Calculated properties

| Compound | Symmetry | System | Method | Remark | Result |
|---|---|---|---|---|---|
| gaseous Si(NMe2)⁻ | - | triplet, anion of: (dimethylamido)silicon | PBE0-D3(BJ)//ωB97X-D3(BJ) | the singlet is spin-contaminated, so the true gap may differ much; a ground state's spin is unsure | singlet–triplet electronic energy gap (E$_S$ − E$_T$) 0.10 eV |
| C–N bond scission of adsorbed CN to C* and N* on Cu(111) | - | - | rev-vdW-DF2 | this method missed its lab check; the surface itself rearranges | E$_{TS}$ − E$_{IS}$, with the adsorbed reactant as initial state 3.78 eV |
| decomposition of adsorbed SiClOCH(CH$_2$N(CH$_3$)$_2$)(CH$_3$) to adsorbed SiOCH(CH$_2$N(CH$_3$)$_2$)(CH$_3$) and an adsorbed chlorine atom on the silicon-terminated (111) surface of NiSi$_2$ | - | - | harmonic transition-state theory on RPBE//rev-vdW-DF2 | - | base-10 logarithm of the forward reaction rate constant in s⁻¹ at 200 °C 10.9; base-10 logarithm of the forward reaction rate constant in s⁻¹ at 300 °C 11.3; base-10 logarithm of the forward reaction rate constant in s⁻¹ at 400 °C 11.6; log₁₀(k_−1/s⁻¹), reverse step, per site with θ = 1 for each reacting adsorbate, T = 300 °C 9.0 |
| conversion of H$_2$O and Si(OH)(SiH$_3$)$_2$(OSiH$_3$) to Si(OH)$_2$(SiH$_3$)(OSiH$_3$) and SiH$_4$ in an aqueous medium | - | undissociated solutes at 1 mol L⁻¹ in pure water, no explicit solvent molecules | PBE0-D3(BJ)/SMD//B3LYP-D4 | checked against only a few measurements | ΔG at 25 °C -106.6 kJ/mol |
| monoclinic (P21/c) HfO$_2$ where Y occupies 6.25% of the cation sites and F occupies 3.12% of the anion sites | - | stress-free, Hf$_{30}$Y$_2$O$_{62}$F$_2$ SQS supercell, one configuration | r2SCAN+rVV10 | - | average Born effective charge of Y 3.92 e; average Born effective charge of Hf 5.11 e; average Born effective charge of O -2.55 e; average Born effective charge of F -1.52 e |
| gas-phase dissociative ionization e⁻ + Al(OEt) → Al + OEt⁺ (rearranged) + 2 e⁻ | - | - | CCSD(T)//ωB97X-D3(BJ) | not checked against measurements | thermochemical onset at 0 K 11.39 eV |
| baddeleyite-type hafnium dioxide | - | N–H defect pair (N$_{O}$–H$_{i}$), most favourable atomic arrangement for each defect charge | DD-r2SCAN | the pair may not be bound; its two charges lie on unlike sites or axes; not checked against measurements | transition level (2−/0) above E$_v$ 5.08 eV; pressure coefficient of ε(0/-2) − E$_V$ 23 meV/GPa; linear pressure coefficient of E$_{CBM}$ − ε(0/-2) -15 meV/GPa |
| fcc metallic silver | - | In on a lattice site | DFT-r2SCAN | the same calculation in PBEsol missed its lab check | isotropic elastic dipole (positive for lattice expansion) 2.6 eV |
| aqueous cleavage of the B-N bond of B(OH)2-NHB(NH2)2 (a cluster model of boron nitride) by H3PO4 | - | with 3 extra explicit water molecules and 1 M etchant, via an associative route | ωB97M-V/C-PCM//B3LYP-D4 | this method missed its lab check; the change with temperature is unreliable | log10 of the Eyring rate constant per bond (s⁻¹) at 80 °C and 1 M etchant 5.2; log10 of the Eyring rate constant per bond (s⁻¹) at 160 °C and 1 M etchant 4.5 |
| 4H-SiC | P63mc | B on Si's site next to interstitial C, 4H polytype, charge +1, Cs symmetry, local vibrational mode: the highest of 5, shared by the defect's B and C | DFT-r2SCAN | - | harmonic isotope shift ν(¹³C) − ν(¹²C) for substitution of the defect C atom -26.9 cm^-1; ¹¹B→¹⁰B isotope shift of the harmonic frequency for the defect's B atom 32.9 cm^-1 |
| dicopper oxide (Cu$_2$O) | Pn-3m, #224 | substitutional Sn impurity at the Cu site | G0W0 from r2SCAN + r2SCAN relaxation energies | spin-orbit coupling matters here, and is left out; the carriers probably lie mostly on the host's atoms; not converged with the cell's size; not checked against measurements | donor level (0/+) above E$_v$ 1.09 eV |
| polar orthorhombic (Pca21) ZrO2 with Sn on 6.25% of the cation sites | - | stress-free, one quasi-random Zr30Sn2O64 cell, single domain, axis 1 the long one and 3 along the polarization as counted from fluorite | DFT (LDA) | not checked against measurements | elastic stiffness coefficient c11 (Voigt notation) 380 GPa; elastic stiffness coefficient c22 (Voigt notation) 388 GPa; elastic stiffness coefficient c33 (Voigt notation) 369 GPa; elastic stiffness coefficient c23 (Voigt notation) 129 GPa; elastic stiffness coefficient c13 (Voigt notation) 116 GPa; elastic stiffness coefficient c12 (Voigt notation) 156 GPa |